Formula & System & Functional & Remark & Result \\
\hline
hydrogen interstitial (H_i) in a-In-Ga-Zn-O with In:Ga:Zn = 4:2:3 & number of atoms: 168, sample index: 6 & DD-PBE0 & a learned potential made the glass; not checked against measurements & Ec − E(+1/-1) between the ground-state sites of the two charge states (q = -1: hydride only) -0.54 eV; trap depth below EC of the (+1/-1) level, with the energetically preferred site taken for each charge -0.33 eV \\
adsorbed CFCOH on Cu(111) & - & r2SCAN+rVV10//rev-vdW-DF2 & the same calculation in rev-vdW-DF2 missed its lab check on binding energies & adsorption Gibbs free energy ΔG_ads(T, p) at T = 200 °C and p = 10 Pa, harmonic approximation -1.82 eV; adsorption Gibbs free energy ΔG_ads(T, p) at T = 300 °C and p = 10 Pa, harmonic approximation -1.54 eV; adsorption Gibbs free energy ΔG_ads(T, p) at T = 400 °C and p = 10 Pa, harmonic approximation -1.26 eV \\
aqueous Ge-O scission with OH⁻ as the etching species (Ge(OH)₂F-OGe(OH)₃ cluster for GeO₂) & plus 3 explicit H2O, etchant conc. 1 M, proceeding associatively on a path other than the lowest found & ωB97M-V/C-PCM//B3LYP-D4 & this method missed its lab check & activation free energy at 25 °C (largest rise from the reactants or any earlier minimum) 79.0 kJ/mol \\
hydroxylated monoclinic HfO2(-111), with 2.3 terminal OH and 2.3 bridging OH per nm² & C atom (in C8H20HfN2; bonded to 2 H, N and C; one of 4 alike) of the adsorbed product of the step O-H* + O-Hf(NEt2)3* → (O)2Hf(NEt2)2* + HNEt2 (earlier: Hf(NEt2)4 binds at O-H and loses NEt2 as HNEt2), coverage 0.76 per nm² & r2SCAN ΔSCF on r2SCAN+rVV10 geometries & not checked against measurements; the product may have lower forms & core-level C 1s binding-energy shift (relative to C bonded to 2 H, N and C in gaseous Hf(NEt2)4) -0.50 eV; initial-state part of the C 1s shift (relative to C bonded to 2 H, N and C in gaseous Hf(NEt2)4) 0.39 eV; final-state (screening) part of the C 1s shift (relative to C bonded to 2 H, N and C in gaseous Hf(NEt2)4) -0.89 eV \\